Simulation summary

Dy-Ni-Ga compound DyNiGa2 in Cmcm, no. 63 by DFT (r2SCAN) -> shear elastic modulus 55.4 GPa, Young's modulus of elasticity 141 GPa, Poisson's coefficient ν 0.27, D_calc 8.83 g/cm3, bulk modulus 99.3 GPa, universal anisotropy factor AU 0.82
CuHBS3O12 in P-1 by r²SCAN+U -> net magnetic moment μ 0.00 μB per atom